formula & case & functional & remark & Cu 2p3/2 binding energy shift relative to the substrate peak [eV] \\
\hline
clean Cu$_2$O(111) surface & surface Cu atom (bonded to O, and to O of the adsorbate; 0.6 Å below the adsorbate-free surface's top heavy atom) beside reacted MeSO3H (split into CH3O3S (on Cu) and H (on O)), coverage 0.81 per nm² & HSE06 ΔSCF on r2SCAN+rVV10 geometries & its lab check passed, but had no case like this; another termination may be more stable; the surface is metastable, as it has a lower form; includes a rearrangement of the slab; other products may be lower; less sure for a transition metal in a compound & 0.21 \\